Computed values

At the PET-MAD corrected by r2SCAN, by classical dynamics level, NaMgSbO4 in P1 (element: Na, temperature: 600, vacancies: 2) shows an activation energy for Na diffusion with 2% Na vacancies from MD with a DFT-corrected potential of 0.37 eV.